With ωB97X-D3(BJ) (ωB97X-V for some structures), we obtain for the gas-phase ligand exchange ReCl5 + BH3 → ReHCl4 + BH2Cl a transition-state entropy at 298 K and 1 bar relative to the separated reactants, triplet path, step 2 of 2 of -122.3 J/(mol K) and a zero-point term in the enthalpy of activation of step 2 of 2 on the triplet pathway, referenced to separated reactants of 6.1 kJ mol⁻¹.
With ωB97X-D3(BJ), we obtain for the gas-phase ligand exchange Ru(acac)3 + BH3 → RuH(acac)2 + BH2OC(CH3)(CHC(CH3)(O)) (acac: acetylacetonate) a transition-state entropy at 298 K and 1 bar (relative to the separated reactants, doublet path, step 2 of 2) of -166.7 J/(mol K) and a zero-point contribution to the transition-state enthalpy (relative to the separated reactants, doublet path, step 2 of 2) of 17.2 kJ/mol.
With ωB97X-D3(BJ), we obtain for the gas-phase ligand-exchange reaction HfCl4 + BBr3 → HfBrCl3 + BBr2Cl a molar entropy of the transition structure for elementary step 1 of 2 on the singlet PES relative to the separated reactants (298 K, 1 bar) of -161.1 J/(mol K) and a ΔZPE‡ relative to separated reactants (singlet path, step 1 of 2) of 0.5 kJ mol⁻¹.
With ωB97X-D3(BJ), we obtain for the reaction of IrCl(CO)3 with Si2Cl6 to form Ir(SiCl3)(CO)3 and SiCl4 in the gas phase a molar entropy of the transition structure for elementary step 1 of 2 on the singlet PES relative to the separated reactants (298 K, 1 bar) of -202.4 J/(mol K) and a ΔZPE‡ relative to separated reactants (singlet path, step 1 of 2) of 2.5 kJ mol⁻¹.
Calculations on the gas-phase ligand exchange Ir(acac)(cod) + AlI3 → Ir(cod)I + Al(acac)I2 (acac: acetylacetonate, cod: 1,5-cyclooctadiene) with ωB97X-D3(BJ) yield a molar entropy of the transition structure for elementary step 1 of 2 on the singlet PES relative to the separated reactants (298 K, 1 bar) of -211.6 J/(mol K) and a ΔZPE‡ relative to separated reactants (singlet path, step 1 of 2) of 4.4 kJ mol⁻¹.
Calculations on the gas-phase protolysis SiHCl(NH2)2 + NH3 → SiH(NH2)3 + HCl with ωB97X-D3(BJ) yield a molar entropy of the transition structure for elementary step 1 of 2 on the singlet PES relative to the separated reactants (298 K, 1 bar) of -170.4 J/(mol K) and a ΔZPE‡ relative to separated reactants (singlet path, step 1 of 2) of 12.9 kJ mol⁻¹.
Calculations on Ti(N(CH3)2)4 + SiH2Cl2 → TiH(N(CH3)2)3 + SiHCl2N(CH3)2 (gas phase) with ωB97X-D3(BJ) yield a molar entropy of the transition structure for elementary step 1 of 2 on the singlet PES relative to the separated reactants (298 K, 1 bar) of -223.5 J/(mol K) and a ΔZPE‡ relative to separated reactants (singlet path, step 1 of 2) of 16.5 kJ mol⁻¹.
Calculations on the insertion reaction VOCl3 + SiCl2 → VO(SiCl3)Cl2 in the gas phase with ωB97X-D3(BJ) yield a ΔS‡ for the singlet path at 298 K and a pressure of 1 bar, referenced to separated reactants of -158.7 J/(mol K) and a zero-point energy contribution to the TS enthalpy on the singlet path relative to isolated reactants of 1.7 kJ mol⁻¹.